First-principles data

According to r2SCAN+SOC, electrons in CaGeF6 (Fm-3m) has a S at carrier concentration 1e+18 cm⁻³ and T = 600 K of -533 uV/K, a S at carrier concentration 1e+19 cm⁻³ and T = 600 K of -336 uV/K, a S at carrier concentration 1e+20 cm⁻³ and T = 600 K of -154 uV/K and a S at carrier concentration 1e+21 cm⁻³ and T = 600 K of -42 uV/K.
At the DFT (r2SCAN) level, La<sub>4</sub>K<sub>5</sub>Si<sub>4</sub>O<sub>16</sub>F (I-4) shows a square root of the per-axis mean-square displacement (MSD) of K at 298 K of 0.103 Å, a square root of the per-axis mean-square displacement (MSD) of La at 298 K of 0.075 Å, a square root of the per-axis mean-square displacement (MSD) of Si at 298 K of 0.071 Å, a square root of the per-axis mean-square displacement (MSD) of O at 298 K of 0.097 Å and a square root of the per-axis mean-square displacement (MSD) of F at 298 K of 0.116 Å.